Calculated properties

We ran LAK on r2SCAN geometries on an O atom (bonded to 1 In, 1 Ga and 1 Zn; 3.00 Å from the defect) at an O vacancy (charge 0; the missing O was bonded to 1 In and 2 Ga; nearest metals Ga at 1.3 Å, In at 1.9 Å, Ga at 2.0 Å, Zn at 3.3 Å and Ga at 3.4 Å) in amorphous phase of In-Ga-Zn-O with 1:4:1 cation stoichiometry (remark: such values missed their lab check; a learned potential made the glass) and found that its quadrupole coupling C_Q of ¹⁷O is 4.98 MHz.
We ran rev-vdW-DF2//r2SCAN+rVV10 on a neutral Sb atom on Si's site in clean Si(001)-2x1 with its in-plane lattice constant changed by +3.0% (periodic surface cell, 2.51 nm²) (remark: r2SCAN+rVV10 missed its lab check; a bare dimer is flat rather than buckled in some state; a structure isn't fully relaxed; on this stretched face a flat dimer may be lower; the reference has a trapped carrier, so it depends on that one's depth) and found that its segregation energy from the ninth atomic layer to the top atomic layer (negative if favourable) is -1.38 eV and its segregation energy from the ninth atomic layer to the third atomic layer (under a dimer row) (negative if favourable) is -0.07 eV.